Computed values

a Ga vacancy near the interface of Al2O3 on As-terminated In0.5Ga0.5As(001), 2.4 Å into the In0.5Ga0.5As from interface 1, the upper As-terminated (001) face of In0.5Ga0.5As against Al2O3, at a site bonded to 4 As; HISS (remark: one site in one model; the defect moves or rebonds away from this site; includes a wider rearrangement of the stack; not converged with the cell's size; the same calculation in HSE06 missed its lab check); thermodynamic charge transition level ε(+1/-1) referenced to the In0.5Ga0.5As valence band maximum 0.18 eV